First-principles data

Within DFT (r2SCAN), L10 FePd is found to have a magnetisation μ_0M computed with the r²SCAN functional of 1.49 T.
Within DFT (r2SCAN), cubic double perovskite MnO6Sr2Te is found to have a magnetisation μ_0M computed with the r²SCAN functional of 0.00 T.
MnVF4 (Cmmm) was studied in DFT (r2SCAN), where its magnetisation μ_0M computed with the r²SCAN functional equals 0.30 T.
Within DFT (r2SCAN), ZnReF6 (P4/m) is found to have a magnetisation μ_0M computed with the r²SCAN functional of 0.00 T.
CrCs2F6Tl (Fm-3m) was studied in DFT (r2SCAN), where its magnetisation μ_0M computed with the r²SCAN functional equals 0.00 T.
LiCuFe2Te4 (I-42m) was studied in DFT (r2SCAN), where its magnetisation μ_0M computed with the r²SCAN functional equals 0.00 T.
Within DFT (r2SCAN), F6FeMo (I4/m) is found to have a magnetisation μ_0M computed with the r²SCAN functional of 0.19 T.
Within DFT (r2SCAN), F6MnPb (R-3m) is found to have a magnetisation μ_0M computed with the r²SCAN functional of 0.00 T.
Cl3IMnRb2 (I4mm) was studied in DFT (r2SCAN), where its magnetisation μ_0M computed with the r²SCAN functional equals 0.00 T.
Cl3MnTl (P4/mbm) was studied in DFT (r2SCAN), where its magnetisation μ_0M computed with the r²SCAN functional equals 0.00 T.
Ir2MnGa (Fm-3m) was studied in DFT (r2SCAN), where its magnetisation μ_0M computed with the r²SCAN functional equals 0.00 T.
Within DFT (r2SCAN), CsO3Os (P6_3/mmc) is found to have a magnetisation μ_0M computed with the r²SCAN functional of 0.00 T.
Within DFT (r2SCAN), As2Co2La (I4/mmm) is found to have a magnetisation μ_0M computed with the r²SCAN functional of 0.26 T.
Within DFT (r2SCAN), F7Mn2W (P-1) is found to have a magnetisation μ_0M computed with the r²SCAN functional of 0.00 T.
KOsCl6 (F-43m) was studied in DFT (r2SCAN), where its magnetisation μ_0M computed with the r²SCAN functional equals 0.00 T.
FeO6OsSr2 (I4/m) was studied in DFT (r2SCAN), where its magnetisation μ_0M computed with the r²SCAN functional equals 0.00 T.